First-principles data

When cleavage on the (210) plane of Ir in Fm-3m (with a stepped cut in a cell of 4.71 × 7.19 Å at 77°) is calculated with DFT-r2SCAN (remark: not checked against measurements), the relaxed work of separation (both faces together, for the lowest structure found in r2SCAN) is 6.51 J/m².
We ran r2SCAN+rVV10 on r2SCAN geometries on cleavage on the (11-20) plane of hexagonal Re in P63/mmc, no. 194 (interlayer spacing 1.38 Å at the cleavage plane) (remark: not checked against measurements; in r2SCAN the structure is unstable, or nearly so, even before it's strained) and found that its relaxed work of separation (both faces together, in the 1×1 cell) is 7.45 J/m², its rigid work of separation (both faces together, unrelaxed) is 8.59 J/m² and its peak traction (in rigid separation, estimated at r2SCAN's peak opening) is 47.2 GPa.